formula  space group  system  theory  result  experiment
CCs2O3  P2_1/c, monoclinic  -  r2SCAN+rVV10  formation energy from the elements -1.9 eV/atom  formation enthalpy = -1119 kJ/mol (298 K)
tetragonal double perovskite O6Sr2WZn  -  (100) surface  r2SCAN  ionization potential 6.0 eV  -